NbV6W in Amm2 was studied in r2SCAN meta-GGA, where its shear modulus equals 49.4 GPa, its Young modulus equals 136 GPa, its Poisson ratio equals 0.37, its density equals 8.46 g/cm3, its inverse volume compressibility equals 175 GPa and its universal elastic anisotropy (AU) equals 0.72.
K3LaP2S8 in P2_1/c was studied in r2SCAN+rVV10, where its zz component of the La electric-field-gradient tensor in its principal axis system equals -8.12 ×10²¹ V/m², its ηQ(La) equals 0.27, its magnitude of CQ(La) equals 40.5 MHz and its highest ν_NQR(La) equals 8.61 MHz.
Y6As2PS3 in C2/m was studied in r2SCAN meta-GGA, where its stiffness coefficient c44 equals 90.3 GPa, its stiffness coefficient c55 equals 50.6 GPa, its stiffness coefficient c66 equals 47.9 GPa, its stiffness coefficient c15 equals 20.0 GPa, its stiffness coefficient c25 equals -9.8 GPa and its stiffness coefficient c35 equals -6.9 GPa.
Within r2SCAN meta-GGA, O6PtPuSr in P-31c is found to have a magnitude of CQ(O) of 6.67 MHz and a highest ν_NQR(O) of 1.88 MHz.